r2SCAN run on La2 Pd1 Rh2 [Immm, No. 71] finished: unscreened plasma energy of free electrons = 2.15 eV, least unscreened plasma energy over polarisations = 1.87 eV, lowest plasmon = 9.75 eV, sunlight absorbed by an opaque piece = 45 %, daylight through a 10 nm film = 19 %, width of hyperbolic range = 0.00 eV
r²SCAN+rVV10 run on Cs3 La2 Np1 Te6 [C2/m, No. 12] finished: other spins edge below the valence band top = 0.68 eV, other spins edge above the conduction band bottom = 0.11 eV
r2SCAN run on NbFeRuPt [Pmmm] finished: interband ε2 (0.5 eV) = 28, interband ε2 (0.75 eV) = 28, interband ε2 (1 eV) = 31, interband ε2 (1.25 eV) = 33, interband ε2 (1.5 eV) = 38, interband ε2 (2 eV) = 41
r2SCAN run on B1 In1 Ni2 Rh1 [P4/mmm, No. 123] finished: electrons per atom (filled shells, Ni 3d) = 8.9, band centre from the Fermi level (filled shells, Ni 3d) = -2.15 eV, electrons per atom (filled shells, Rh 4d) = 8.3, band centre from the Fermi level (filled shells, Rh 4d) = -3.36 eV, electrons per atom (filled shells, In 5s) = 1.1, band centre from the Fermi level (filled shells, In 5s) = -6.85 eV
r2SCAN run on Nd3 O7 Sb1 [Cmcm, No. 63] finished: electron density of states mass = 0.55 m_e, effective density of conduction states at 300 K = 1e+19 per cm³, distance to the next conduction band = 1.11 eV, hole mass = 1.9 m_e, hole density of states mass = 2.3 m_e, effective density of valence states at 300 K = 9e+19 per cm³
r2SCAN run on Ag3 Ba2 In4 Pd1 [P4̄m2, No. 115] finished: formation energy = -0.4 eV per atom
HSE06 run on Tl3VF6 [R-3m] finished: sizes of the largest moments within atomic spheres (V) = 1.55 μB
r2SCAN run on Hf2 Zr7 [P6̄2m, No. 189] finished: states at the Fermi level = 1.07 per eV per atom
r²SCAN+U run on RaNi2(AsO4)2 [R-3] finished: distance to the next valence band of its spin = 0.03 eV
HSE06 run on Ag6 Ba1 Se4 [P6̄m2, No. 187] finished: calculated band gap = 0.0 eV
r2SCAN run on RbNbB2O6 [Pmn21] finished: distance to the next valence band = 0.00 eV
r2SCAN run on Y2Ge2O7 [P-1] finished: electrons per atom (filled shells, Y 4d) = 1.1, band centre from the valence band top (filled shells, Y 4d) = -2.78 eV, electrons per atom (filled shells, Ge 4s) = 0.5, band centre from the valence band top (filled shells, Ge 4s) = -6.86 eV, electrons per atom (filled shells, Ge 4p) = 1.0, band centre from the valence band top (filled shells, Ge 4p) = -3.95 eV
r²SCAN+U run on cubic strontium nickelate finished: interband ε2 (0.5 eV) = 28, interband ε2 (0.75 eV) = 13, interband ε2 (1 eV) = 13, interband ε2 (1.25 eV) = 10, interband ε2 (1.5 eV) = 7.0, interband ε2 (2 eV) = 4.4
r2SCAN run on Ni4 P4 Ta5 [I4/m, No. 87] finished: mean Bader basin volume (Ta) = 13.7 Å³, mean Bader basin volume (Ni) = 10.8 Å³, mean Bader basin volume (P) = 14.9 Å³
r2SCAN run on Mo1 S6 V2 [C2/m, No. 12] finished: mean spins with what they induce (V) = 0.43 μB
r²SCAN shifted to the HSE06 gap run on TbCuS2 [P21/c] (remark: 4f levels left out) finished: calculated onset above band gap = 0.06 eV, onset of direct absorption at 10 per μm = 2.89 eV, direct absorption at 589 nm = 0.00 per μm, efficiency of an ideal solar cell 0.5 μm thick by direct absorption = 17.0 %